| Crystal | Space group | Case | Method | Result |
|---|---|---|---|---|
| Al₃Sc | Pm3̄m | freestanding 0.72 nm (110) film, 5 atomic layers, both faces Al-terminated, with 4.2 Cl atoms/nm² adsorbed in an ordered layer on the top face | r2SCAN | z(Cl) − z(highest film atom) 1.88 Å; minimum distance between adsorbed Cl and its nearest Al neighbor 2.36 Å |
| MoSi₂ | I4/mmm | freestanding 0.78 nm (001) film, 6 atomic layers, both faces Si-terminated and cut 1.29 Å above the next Mo layer, with 9.7 Cl atoms/nm² adsorbed in an ordered layer on the top face | r2SCAN | z(Cl) − z(highest film atom) 2.04 Å; minimum distance between adsorbed Cl and its nearest Si neighbor 2.04 Å |
| NiAl | Pm3̄m | freestanding 0.61 nm (110) film, 3 atomic layers, with 8.6 Cl atoms/nm² adsorbed in an ordered layer on the top face | r2SCAN | z(Cl) − z(highest film atom) 1.73 Å; minimum distance between adsorbed Cl and its nearest Ni neighbor 2.32 Å; minimum distance between adsorbed Cl and its nearest Al neighbor 2.41 Å; shortest distance from adsorbed Cl to Cl 2.86 Å |